{"compound": "bare Mo(110) versus amorphous SiO2 with 4.1 OH per nm²", "system": "initial uptake of MoCl5 after the inhibitor trichloro(propyl)silane (100 Pa; a layer with a one-molecule gap in each cell wherever it stays), precursor at 10 Pa", "method": "transition-state theory on optB88-vdW//r2SCAN+rVV10 (no better than guessing on published processes)", "remark": "r2SCAN+rVV10 missed its lab check on sticking probabilities; first steps on ideal surfaces, not a film's selectivity; one patch of a glass that a learned potential made; the slab has a lower form; this approach missed its lab check on selectivity; uptake on Mo(110) may be too high; uptake on SiO2 may be too low", "log10 of the uptake rate on Mo(110) over that on SiO2 (250 °C)": 0.0, "log10 of the uptake rate on Mo(110) over that on SiO2 (400 °C)": 0.4}